First-principles data

When a surface N atom (bonded to 2 H and Si, and to Hf of the adsorbate; 0.1 Å above the adsorbate-free surface's top heavy atom) beside the adsorbed product of the step N-Hf(NH2)2(NEtMe)* + NH3 → N-Hf(NH2)3* + HNEtMe (earlier: Hf(NEtMe)4 binds at N-H and loses NEtMe as HNEtMe, then NH3 replaces the grafted group's NEtMe with NH2, releasing HNEtMe (twice)) on β-Si3N4(0001) with 6.0 NH2 and 6.0 NH per nm² (coverage 0.67 per nm²) is calculated with PBEsol ΔSCF on r2SCAN+rVV10 geometries (remark: its lab check passed, but had no case like this; the product may have lower forms), the nitrogen 1s ionisation energy referred to the adsorbate-free surface's vacuum level after calibration against a single measured line is 402.69 eV and the N 1s core-level shift with respect to the substrate line is 2.14 eV.

When Si3Ge (P-4m2) with In on 1.56% of the Ge sites (1.9×10²⁰ cm⁻³) (ordered alloy, periodic array of neutral dopants, at the undoped r2SCAN lattice, no spin-orbit coupling) is calculated with LAK on r2SCAN geometries (remark: not checked against measurements), the change in VBM energy due to doping, with the host atom cores as reference is 0.087 eV, the retained spectral weight at the valence band maximum (VBM) is 78 %, the indium character of the valence band edge is 4.9 %, the ΔEC on doping (host-core aligned) is 0.017 eV, the conduction-band-edge spectral weight after doping is 99 % and the In contribution to the conduction band minimum is 0.5 %.

We ran rev-vdW-DF2 on single Mg atom on freestanding 1H-phase NbS2 monolayer with two S vacancies on opposite faces at nearest sites (at the saddle point for penetration through the sheet) and found that its E_def of the sheet is 2.30 eV.

When adsorbed SiN on Si-terminated CoSi2(111) is calculated with rev-vdW-DF2 (remark: this method missed its lab check), the E_f [NH3(g)/SiH4(g)/H2(g) reference] is 0.13 eV.

We ran r2SCAN+rVV10 on one He atom in amorphous Al2SiO5 (remark: not checked against measurements; a learned potential made the glass; in some cells counted from a lower form of the glass) and found that its median migration energy Em of 5 model cells (deepest site to the peak of the lowest-barrier path across the glass) is 0.88 eV and its E_diff incl. ZPE (top of easiest path through the glass vs. lowest site, median of 5 cells) is 0.93 eV.

We ran transition-state theory on optB88-vdW//r2SCAN+rVV10 on the reaction Hf(MeCp)2Me(OMe) → Hf(MeCp)2(OMe)* + Me* (Hf(MeCp)2Me(OMe) = methoxo(methyl)bis(methylcyclopentadienyl)hafnium) on amorphous TiO2 with 4.1 OH per nm² (1.46 nm² cell, gas at 10 Pa) (remark: r2SCAN+rVV10 missed its lab check on sticking probabilities; a lower path may exist; one patch of a glass that a learned potential made; the saddle covers only part of the step; with estimated vibrations) and found that its log10 of the rate constant from the adsorbed state in s⁻¹ at 250 °C is 4.2.

When CCHCHCHO_ads on ruthenium (10-11) is calculated with rev-vdW-DF2, the net Bader charge of the adsorbate is -1.14 e, the ΔΦ_ads at an area of 0.93 nm² per adsorbate is -0.55 eV and the highest harmonic wavenumber of the adsorbate is 3057 cm^-1.

When trimethyl(pyrrolidino)silane adsorbed on α-cristobalite SiO2(101) with 4.9 single silanols per nm² (adsorbed as the whole molecule, 0.61 per square nanometre) is calculated with RPBE-D3//r2SCAN+rVV10 (remark: the same calculation in r2SCAN+rVV10 missed its lab check), the adsorption energy (negative if bound) is -1.04 eV.

We ran ωB97M-V//r2SCAN+rVV10 on GaCl3 adsorbed on amorphous HfO2 with 6.7 OH per nm² (coverage 0.84 per nm², intact) (remark: not checked against measurements; one small patch, and a learned potential made the glass; counts from the monomer, though the vapour can be largely dimers; a bond of the surface opens) and found that its adsorption energy (negative if bound) is -2.32 eV.

When an O atom (bonded to 3 In and 1 Zn at 2.04 to 2.23 Å) in low-density a-InGaZnO4 (ρ = 4.75 g/cm³) (quenched, defect-free, sample ID 7) is calculated with HSE06 on r2SCAN geometries (remark: such values missed their lab check; a learned potential made the glass), the oxygen-17 quadrupolar coupling C_Q is 2.79 MHz.

We ran r2SCAN with HSE06 band edges on phosphorus incorporated on the titanium sublattice in PZT 50/50 (R3m, rhombohedral) (remark: this method missed its lab check on levels) and found that its zero-phonon transition energy for hole capture by the q = -1 defect is 2.68 eV, its E_rel (h⁺ capture at q = -1) is 1.62 eV, its mean phonon energy of the q → q + 1 hole-capture transition with q = -1 is 39 meV, its classical NMP hole-capture barrier (initial charge state -1) is 0.17 eV and its free-to-bound emission linewidth at 300 K (hole capture in charge state -1) is 0.74 eV.

When the elementary step SiI2CH3* + * → CH3* + SiI2* on Si-terminated TiSi2(111) in the C54 phase is calculated with rev-vdW-DF2 (remark: this method missed its lab check), the intrinsic activation energy of the surface step, from the adsorbed reactant is 0.98 eV.

We ran CCSD(T)//ωB97X-D3(BJ) on the gas-phase dissociation ZrCl(OMe)2 → Zr(OMe)2 + Cl (remark: not checked against measurements; a ground state's spin is unsure) and found that its bond dissociation energy at 0 K is 5.42 eV.

When a Ge dangling bond (backed by two Si and one Ge) with added H near the interface of SiO2 on relaxed Si0.25Ge0.75(001) (0.9 angstroms inside the Si0.25Ge0.75 from interface 1) is calculated with r2SCAN meta-GGA (remark: one site in one model; a lower structure may be missing; the same calculation in HSE06 missed its lab check), the E_pass (vs. H2 molecules, EF at Si0.25Ge0.75 midgap, exothermic if negative) is -0.73 eV.

We ran r2SCAN-D4/SMD//B3LYP-D4 on Al–N bond cleavage in Al(OH)2(H2O)-NHAl(OH)2(H2O) (AlN cluster model) by HF2⁻ and NH4⁺ in aqueous solution (1 M pre-complexed etchant, +3 explicit H2O, new metal-ligand bond forms first) (remark: this method missed its lab check; the change with temperature is unreliable; the metal has fewer neighbors than in many solids, so may react far more easily than its film; the metal may hold too few waters; ωB97M-V's barriers on metals are below measured ones; forms with a further bridge, which can be much lower, were left out) and found that its log10 of the per-bond transition state theory rate in s⁻¹ at 80 °C with 1 M preformed etchant complex is 6.9.

When F_O in the TaN(001)/a-SiO2/TaN(001) stack with 4.0 excess O per nm² (interface 1, 2.5 Å from the electrode's outermost plane, site bonded to 1 Si and 1 Ta, 8.0×10¹³ /cm²) is calculated with HSE06 hybrid DFT (remark: one site in one model; not checked against measurements), the defect formation energy at the electrode Fermi level, referenced to F2 and O2 molecules is 0.16 eV.